Computed values

formula; symmetry; system; method; remark; result
Ta2VCN2(010); Amm2; thickness t = 13.6 Å; DFT (PBE); -; "average nearest-neighbour interatomic distance 1.988 Å; vertical distance between the film's topmost and bottommost nuclei 12.32 Å; shortest interatomic contact 1.879 Å"
Cu4SO3; -; sheet; DFT (PBEsol); -; "average nearest-neighbour interatomic distance 1.959 Å; thickness d from the bottommost to the topmost atom 0.653 Å; lattice parameter a 5.618 Å; average distance between O and its 4 nearest neighbours 1.978 Å; average distance between S and its 4 nearest neighbours 2.124 Å"
NbWCr2N2(100); P4/nmm; thickness t = 9.0 Å; DFT (PBE); doubtful; "average nearest-neighbour interatomic distance 2.012 Å; vertical distance between the film's topmost and bottommost nuclei 7.996 Å; shortest interatomic contact 1.860 Å"
ordered Mg0.5Zn0.5O(11-20); R3m; thickness t = 8.2 Å; DFT (PBE); -; "average nearest-neighbour interatomic distance 1.941 Å; vertical distance between the film's topmost and bottommost nuclei 6.585 Å; shortest interatomic contact 1.872 Å"